HfSnO$_4$ (hafnium tin oxide) (I4$_1$/amd, tetragonal) | HSE06 | mean atomic volume: 12.8 Å³/atom
Mg-La-Au-Ag compound Mg$_4$La$_2$AuAg (Amm2, orthorhombic), (110) surface, 8.0 Å film | HSE06 (remark: doubtful: it includes the strain energy of another functional's geometry) | surface formation energy: 1.09 J/m^2